Computed values

Crystal & Case & Theory & Remark & Result \\
\hline
SiMe3Cl adsorbed on bare Si(100), with buckled dimers (p(2×2)) & coverage 0.85 per nm², reacted: split into SiC3H9 (on Si) and Cl (on Si), 1 Si-Cl bond opened & r²SCAN+rVV10 & this method missed its lab check; other products may be lower & reactive adsorption energy from the gas (negative if exothermic) -2.34 eV \\
pre-reaction complex of the gas-phase reaction MoOF4 + Si(NH2)4 → MoO(NH2)F3 + SiF(NH2)3 & singlet; second reactant: a molecular model of an amino group; surface modeled: silicon nitride & ωB97X-D3(BJ) & - & Mo-F distance (bond that the reaction breaks) 1.86 Å; Mo-F Mayer bond order (bond that the reaction breaks) 0.86; Si-N distance (bond that the reaction breaks) 1.79 Å; Si-N Mayer bond order (bond that the reaction breaks) 0.93; Mo-N distance (bond that the reaction forms) 2.40 Å; Mo-N Mayer bond order (bond that the reaction forms) 0.42 \\
amorphous Si3N4 & one Ne atom, at one cell's bottleneck, in a ring of 5 Si and 5 N atoms, centred 2.01 Å from the nearest atom of the undisturbed glass, closest contact Ne to N 2.23 Å & r²SCAN+rVV10 & not checked against measurements; a learned potential made the glass & barrier to permeation (highest point of the easiest path through the glass, relative to the free gas) 2.85 eV; barrier to diffusion (highest point of the easiest path through the glass, relative to the lowest site) 2.80 eV; zero-point correction to the barrier to permeation 0.05 eV \\
dried a-SiO2 with strained, exposed Si atoms and 1.4 free OH groups per nm² & surface Si atom (bonded to 3 O, and to S of the adsorbate; 1.0 Å below the adsorbate-free surface's top heavy atom) beside reacted EtSH (split into C2H5S (on Si) and H (on O)), 0.69 nm⁻² coverage & r²SCAN+rVV10 & one small patch, and a learned potential made the glass; the surface is metastable, as it has a lower form; other products may be lower & shortest bond length Si-O 1.64 Å; longest bond length Si-O 1.65 Å; bond length Si-S (to the adsorbate) 2.14 Å \\